hybrid DFT (HSE06) predicts that a slab cut parallel to the (010) plane of NbTa2AsP2 (thickness ≈ 15 Å, indexed as {10-10} in the underlying hexagonal cell, V substituted for the outermost Ta) has a density of states within about 0.2 eV of the Fermi energy of 0.117 states/eV per atom, a spin polarisation near the Fermi level of 48.38 % and a largest local spin magnetic moment μ_spin of 1.864 Bohr magnetons.
DFT (PBEsol) predicts that the Al4Cu3(11-20) surface (No. 160) (5.5 Å thick film) (remark: doubtful: the cells may differ in a second way, such as a distortion that only some of them made, so their differences needn't come from the stated change) has a density of states within about 0.2 eV of the Fermi energy of 0.441 states/eV per atom.
GAM predicts that the (001) surface of IrCo2 (C2/m) (5.8 Å film) has a density of states within about 0.2 eV of the Fermi energy of 1.276 states/eV per atom, a spin polarisation near the Fermi level of -58.44 % and a largest local spin magnetic moment μ_spin of 1.997 Bohr magnetons.
r²SCAN+SOC gives the (10-10) surface of NbMoSi (P-62m) (17.9 Å film) a density of states within about 0.2 eV of the Fermi energy of 0.480 states/eV per atom.
DFT (PBEsol) predicts that AlCuNiZr (No. 187) has a density of states within about 0.2 eV of the Fermi energy of 0.624 states/eV per atom, an arithmetic mean of the Voigt and Reuss shear moduli of 70.06 GPa, an E_Hill of 182.0 GPa, an elastic stiffness constant C11 of 257.7 GPa, an elastic stiffness constant C12 of 105.2 GPa and an elastic stiffness constant C13 of 94.43 GPa.
DFT (PBEsol) predicts that the ordered Hf0.5Ti1.5CN(110) surface (No. 99) (8.7 Å thick film) has a density of states within about 0.2 eV of the Fermi energy of 0.229 states/eV per atom.
AM05 gives the In2NiCa(001) surface (No. 63) (15.0 Å thick film) a density of states within about 0.2 eV of the Fermi energy of 0.617 states/eV per atom.
vdW-DF gives a slab cut parallel to the (001) plane of NiCo (thickness ≈ 8 Å, indexed as {10-11} in the underlying hexagonal cell, Ir substituted for the outermost Co) a density of states within about 0.2 eV of the Fermi energy of 1.205 states/eV per atom, a spin polarisation near the Fermi level of -48.86 % and a largest local spin magnetic moment μ_spin of 1.735 Bohr magnetons.